compound; symmetry; case; functional; remark; result
1T-vanadium diselenide; -; +2% strain along the [0001] axis, no transverse cell relaxation; MGGAC; -; "N(E) within ~0.2 eV of EF 0.519 states/eV per atom; Fermi-surface average of vF 1.944 10⁵ m/s; degree of spin polarisation around EF 84.86 %; maximum site-projected spin moment 1.387 Bohr magnetons"
Bi2NbHf3P2; P3m1, #156; -; HSE06; -; calculated bandgap 0.00 eV
SnTl2CaSe4; I-42m, #121; -; r2SCAN; -; E_form -0.90 eV/atom
BiYCsH; P3m1, #156; -; r2SCAN+D3(BJ)-ATM; -; static dielectric constant ε0 8.6
TiPtGeSi; Pmn21, #31; -; r2SCAN; -; E_form -0.58 eV/atom
Sr2SbBr; I41/amd; -; PET-OMAD-S (machine-learned potential); -; mean atomic volume 34.7 Å³ per atom
ZrIrSb; F-43m; -1.2% biaxial strain in the (001) plane; LDA; -; "energy relative to the unstrained structure 5.329 meV atom⁻¹; average in-plane stress (tensile positive) -3.427 GPa"
CoWMo6; C2/m; -; EAM (force field); not the ground state; mean atomic volume 15.4 Å³ per atom
MoCu2Br6; R-3, #148; +1.2% equibiaxial strain in (0001); r2SCAN; -; magnetic moment per atom 0.22 μB per atom
CuBa2Si; R3m, #160; -; PET-OMAD-S (machine-learned potential); -; mean atomic volume 35.7 Å³ per atom
PtSnZrS6; P3m1, #156; [11-20]–[1-100] shear strain: +2.25%; PET-MAD-S 1.6+D3(BJ) (machine-learned potential); -; "energy relative to the unstrained structure 1.857 meV atom⁻¹; tangential stress 1.251 GPa"
Cu2ScMg; Fm-3m, #225; +2% biaxial (111) strain at constant perpendicular cell length; OFR2; -; calculated bandgap 0.00 eV
scandium bromide; R-3, #148; -; G0W0+BSE; -; "binding energy of the first direct exciton 0.973 eV; energy of the first bright exciton 4.997 eV; BSE refractive index at 589 nm 2.029"
SnV4N2O; P-6m2, #187; -; OFR2; -; N(E) within ~0.2 eV of EF 0.836 states/eV per atom
MoZrSi6; P4/mmm, #123; constrained to the ZrMoAl6 lattice; LDA; -; "N(E) within ~0.2 eV of EF 0.733 states/eV per atom; maximum site-projected spin moment 0.000 Bohr magnetons"
AuPd2La; P4/mmm, #123; -; r2SCAN+D3(BJ)-ATM+SOC; -; mean atomic volume 19.3 Å³ per atom
Au2Sr; Fd-3m, #227; -; HSE12s; -; N(E) within ~0.2 eV of EF 0.584 states/eV per atom
Cr3N2; R-3m, #166; -2.4% strain applied along the [1-100] axis; MACE-MPA-0 (machine-learned potential); without LO-TO splitting; top zone-centre optical mode 472 1/cm
Al2Cd2CaSe6; P1, #1; -; PBEsol; -; electron effective mass m* 0.22 m0
Ba2HgCu; R3m; -; AM05; -; calculated bandgap 0.00 eV
Ti2VSi3; Amm2; at 12 GPa; optB86b-vdW; -; calculated bandgap 0.00 eV
V3TaSi2C2; P3m1, #156; -; r2SCAN; -; E_form -0.59 eV/atom
HgK2Br3Cl; Cm, #8; -; PBEsol; -; K0 18 GPa
Al6NiCo3Ti2; I4mm, #107; -; MACE-MPA-0 (machine-learned potential); -; K0 163 GPa
RhMoNbTa; P4mm, #99; -; PET-OMat-S (machine-learned potential); -; "C44 65.77 GPa; Hill-averaged Poisson ratio 0.352; vL (polycrystal) 5.099 km s⁻¹; aggregate shear-wave velocity VS 2.438 km s⁻¹; Debye temperature from elastic wave velocities 320.1 K"
Cu2Ba2SSe2; C2/m, #12; -; r2SCAN; -; E_form -1.41 eV/atom
ordered TiIn0.5Ga0.5; P4/mmm, #123; constrained to the Ti2InAl lattice; HSE06; -; calculated bandgap 0.00 eV
Au2P2Se3S; P1; -; vdW-DF-cx; -; N(E) within ~0.2 eV of EF 0.225 states/eV per atom
Cd3SnS2Se2; Cmmm; -; HSE06; -; E_form -0.54 eV/atom
Ti3Nb; I4/mmm, #139; -; r2SCAN; -; "N(E) within ~0.2 eV of EF 1.506 states/eV per atom; Fermi-surface average of vF 2.553 10⁵ m/s; Voigt–Reuss–Hill shear modulus 25.21 GPa; isotropic Young's modulus in the Voigt–Reuss–Hill (VRH) scheme 70.76 GPa; C11 125.3 GPa; C12 114.3 GPa"
Co2RuNb; P4/mmm, #123; -; HSE06; -; mean atomic volume 12.5 Å³ per atom
Pb6S2Se3Te; C2/m; -; PBEsol; -; "minimum optical phonon frequency ω_min at the Γ point (imaginary modes negative) 16.51 1/cm; average κL at 300 K 0.915 W m-1 K-1; average κL at 300 K (isotopically pure) 0.917 W m-1 K-1"